[r2SCAN+D3(BJ)+SOC] A15 W₃Si: density of states within about 0.4 eV of the Fermi level = 0.410 states/eV per atom